First-principles data

rev-vdW-DF2//r2SCAN+rVV10 predicts that the etch step (*Ge)(*GeF)2GeF + HF(g) → (*GeF)2GeF2 + *GeH (HF breaking the Ge-Ge back bond) on (110) surface of germanium with every outermost atom terminated by a single fluorine atom (periodic slab with a lateral area of 1.36 nm²) (remark: r2SCAN+rVV10 missed its lab check on barriers) has an E<sub>act</sub> (adsorbed reactants → TS) of 0.99 eV, a TS energy relative to isolated reactants of 0.69 eV, a reverse activation energy of 0.71 eV and an overall reaction barrier, taken as the greatest climb from any state to one after it of 0.99 eV.
rev-vdW-DF2//r2SCAN+rVV10 predicts that the etch step (*O)SiF3 + CF3(g) → *O• + SiF3(CF3)(g) (CF3• breaking the last Si-O back bond, from the Si side; once the site has reacted with 2 HF) on α-cristobalite SiO<sub>2</sub>(101) with a surface F concentration of 4.9 × 10¹⁴ atoms/cm² (periodic slab with a lateral area of 1.63 nm²) (remark: r2SCAN+rVV10 missed its lab check on barriers; a lower path may exist; semilocal DFT tends to lower or remove radicals' barriers) has an E<sub>act</sub> (adsorbed reactants → TS) of 2.17 eV, a TS energy relative to isolated reactants of 2.06 eV, a reverse barrier height measured from the adsorbed product state of 0.07 eV and an overall activation barrier including desorption (largest uphill energy difference from any state to a later one) of 2.46 eV.